Crystal & Space group & System & Theory & Remark & Result & experiment \\
\hline
Dy$_{4}$Ir$_{7}$Ge$_{6}$ & Im$\bar{3}$m & - & GGA-PBEsol & - & unit cell dimension a 8.289 angstrom & a = 8.322 Å (U4Re7Si6 type) \\
CaSn$_{2}$Te$_{3}$ (11$\bar{2}$0) & P$\bar{3}$m1 & 8.9 Å film & GGA-PBEsol & - & calculated electronic band gap 1.0 eV & - \\
Sc$_{2}$CoRuC$_{4}$ & P$\bar{4}$m2 & - & HSE & - & calculated electronic band gap 0.0 eV & - \\
Ga$_{4}$AlAs$_{4}$Sb & R3m & - & r2SCAN+rVV10 & - & average volume per atom 24 Å3/atom & - \\
MnAu$_{2}$Sn$_{6}$ (001) & Immm & 21.4 Å film & optB88-vdW & - & vacuum work function 4.5 eV & - \\
MgSnAt4 & C2/m & - & MGGAC & - & orientationally averaged effective hole mass (harmonic average) 0.586 m_e & - \\
ordered Co$_{3}$Si$_{0.5}$Ge$_{1.5}$ & Cm & - & r²SCAN & - & average volume per atom 12 Å3/atom & - \\
La$_{4}$SbAs$_{2}$Te & P2/m & - & HSE12 & - & average DOS within approximately ±0.4 eV of the Fermi level 0.245 states/eV per atom & - \\
strontium metatantalate & - & thin film exposing the (010) face, about 8 Å thick (on the ordered crystal's own axes), with Sb for the outermost Ta & sX-LDA & - & calculated E$_{g}$^dir 3.945 eV & - \\
ScPt2Zn2Ga2 & R-3m & - & r²SCAN & - & average DOS within approximately ±0.4 eV of the Fermi level 0.394 states/eV per atom & - \\
Sr$_{2}$CuGa (11$\bar{2}$0) & R3m & 6.5 Å film & HISS & doubtful: it includes the strain energy of another functional's geometry & surface energy γ 0.6 J/m² & - \\
Rh$_{2}$CoSe$_{6}$ & - & thin film exposing the (100) face, about 9 Å thick (on the ordered crystal's own axes) & PBEsol+DMFT & - & largest lasting magnetic moment of any d shell in the paramagnetic regime 0.215 μB; largest instantaneous d-shell magnetic moment 1.410 μB; m*/m$_{band}$ 1.250 & - \\
ScAu & Pm$\bar{3}$m & Hf$_{\mathrm{Sc}}$ center, 1 in 16 & HSE & - & average DOS within approximately ±0.4 eV of the Fermi level 0.515 states/eV per atom & - \\
Pd$_{5}$SnGe & P4/mmm & Pd$_{\mathrm{Sn}}$ (q = 0) center, 28-atom cell & GGA-PBEsol & - & average DOS within approximately ±0.4 eV of the Fermi level 0.402 states/eV per atom & - \\
A15 Mo3Si & Pm-3n & Sb substituting for Si, 1 in 8 & r²SCAN & - & average DOS within approximately ±0.4 eV of the Fermi level 0.475 states/eV per atom & - \\
Ca$_{2}$Pt$_{2}$Sn (100) & Immm & 6.7 Å film & N12 & doubtful & average DOS within approximately ±0.2 eV of the Fermi level 0.588 states/eV per atom & - \\
Sb4In2Se7SCl2 & P1 & - & PET-OMAD-S (machine-learned potential) & - & bulk modulus K 43 GPa & - \\
NbSe2IBr & P-1 & sheet, 4 layers & r2SCAN+D3(BJ) & doubtful & orientationally averaged effective hole mass (harmonic average) 2.204 m_e & - \\
Zr$_{3}$TaN$_{2}$ & Cmcm & V$_{\mathrm{N}}$ (q = 0) center (next to 1 Ta and 5 Zr), 24-atom cell & r2SCAN+D3(BJ) & - & average DOS within approximately ±0.4 eV of the Fermi level 0.476 states/eV per atom & - \\
NbTi$_{3}$O$_{8}$ & Cm & F$_{\mathrm{O}}$ center (site 3 of 8), 1 in 24 & SevenNet-0 (machine-learned potential) & - & substitution energy E$_{sub}$ 0.4 eV & - \\
Au$_{2}$Cu$_{2}$Sn (100) & P4/mbm & 6.9 Å film & HSE & doubtful & average DOS within approximately ±0.2 eV of the Fermi level 0.323 states/eV per atom & - \\
KLiMgO2 & C2/m & (110) surface, 9.5 Å film & r²SCAN & - & ionization potential (IP) 3.7 eV & - \\
NdIrSi$_{3}$ (100) & I4mm & 6.3 Å film & GGA-PBEsol & - & average DOS within approximately ±0.2 eV of the Fermi level 1.189 states/eV per atom; spin polarization around the Fermi energy 65.92 %; maximum spin magnetic moment on a single atom 3.282 μB & - \\
copper silver sulfide & Cmcm & Cu$_{\mathrm{Ag}}$ (q = 0) center, 24-atom cell & r²SCAN & - & displacement d$_{max}$ of the most displaced host atom 0.257 angstrom & - \\
C15 ScNi$_{2}$ & - & Y$_{\mathrm{Sc}}$ center, 1 in 8 & GGA-PBEsol & doubtful: the average over energy may be far from the value at the Fermi level itself, and can even change the other way & average DOS within approximately ±0.4 eV of the Fermi level 0.791 states/eV per atom & - \\
monoclinic magnesium wolframate & - & Cu$_{\mathrm{Mg}}$ center, 25% Cu & HSE & - & unit cell dimension a 4.687 angstrom; b-axis length 5.723 angstrom; cell length c 4.896 angstrom; average distance from the impurity site to the 6 nearest atoms 2.100 angstrom; relative change in volume per atom 0.105 % & - \\
InGa$_{2}$Al$_{3}$Sb$_{6}$ & Cm & Ge$_{\mathrm{Ga}}$ center (site 2 of 2), 1 in 6 & r²SCAN & - & unit cell dimension a 14.60 angstrom; b-axis length 4.424 angstrom; cell length c 12.47 angstrom; average distance from the impurity site to the 4 nearest atoms 2.711 angstrom; relative change in volume per atom 0.765 % & - \\
Ba$_{5}$Ga$_{5}$Sn & P$\bar{6}$m2 & Y$_{\mathrm{Ba}}$ center (14-fold site), 1 in 15 & HSE & - & average DOS within approximately ±0.4 eV of the Fermi level 0.304 states/eV per atom & - \\
V$_{2}$CoAl & I4/mmm & Va$_{\mathrm{V}}$ (q = 0) center (next to 5 Al, 4 Co and 5 V), 32-atom cell & PBEsol+DMFT & - & largest lasting magnetic moment of any d shell in the paramagnetic regime 0.428 μB; largest instantaneous d-shell magnetic moment 1.972 μB & - \\
anticotunnite dimagnesium silicide (001) & - & 8.0 Å film & EV93 & - & vacuum work function 3.2 eV & - \\
SrAg$_{2}$GaGe (100) & I4mm & 4.5 Å film & GGA-PBEsol & - & average DOS within approximately ±0.2 eV of the Fermi level 0.486 states/eV per atom & - \\
FeCo$_{2}$Ga & Fm$\bar{3}$m & Si$_{\mathrm{Ga}}$ center, 1 in 8 & PBEsol+DMFT & - & largest lasting magnetic moment of any d shell in the paramagnetic regime 2.593 μB; largest instantaneous d-shell magnetic moment 2.792 μB & - \\